Calculated properties

- rhombohedral SnTi3Sc2Na2O12 in #146: PBEsol theoretical band gap 2.94 eV
- NbMoPt4 in Pmmm: r2SCAN theoretical band gap 0.00 eV
- cubic IrMn3 in #221, neutral manganese-on-iridium antisite, 32-atom simulation cell: r2SCAN density of states within about 0.4 eV of the Fermi level 0.888 states/eV per atom, spin polarisation near the Fermi level -28.06 %, net spin moment of the cell 103.4 μB, largest spin moment on one atom 4.064 μB
- BaSr2Cu in R-3m, (11-20) surface, 10.9 Å film: r²SCAN+SOC work function 2.47 eV
- Ti3GeC in Cmcm, (110) surface, 9.1 Å film: PBEsol surface energy 2.74 J/m²
- monoclinic IrZr3 in #5, copper substitutional on iridium, 1-in-8 replacement: HSE06 substitution energy 2.34 eV
- trigonal CdBeSSe in #156, neutral sulfur vacancy, relative to the pure elements, supercell of 36 atoms: HSE06 (remark: doubtful: it includes the strain energy of another functional's geometry) formation energy 3.18 eV
- rhombohedral AlIn4As3Sb2 in #160: HSE06 (remark: doubtful: it includes the strain energy of another functional's geometry) formation energy -0.29 eV per atom
- rhombohedral Cu6NiCo in #160, (11-20) surface, 5.0-Å-thick slab: r2SCAN density of states within about 0.2 eV of the Fermi level 0.491 states/eV per atom, spin polarisation near the Fermi level -28.69 %, largest spin moment on one atom 2.102 μB
- Co5Te6, film, in (10-11) orientation,, thickness ≈ 11 Å, Se substituted for the outermost Te: HSE06 theoretical band gap 0.00 eV
- tetragonal Al5NiCo4 in #123, (110) surface, 8.0-Å-thick slab: r2SCAN work function 4.89 eV
- PtNi3 in C2/m: PBEsol+SOC net magnetic moment 0.53 μB per atom [experimental value: Ni0.75Pt0.25 (alloy): saturation moment per atom = 0.44 μB]